DFT results

A kink in the step along [-111] on the (211) surface of W (Im-3m) (unreconstructed, from the vicinal (15 5 8) surface with kinks 8.2 Å apart and terraces 10.7 Å wide) was studied in DFT-PBEsol, where its decrease in kink formation energy upon structural relaxation equals 107 meV and its total coordination deficit per kink relative to the straight step (r_cut = 3.28 Å) equals 0.67.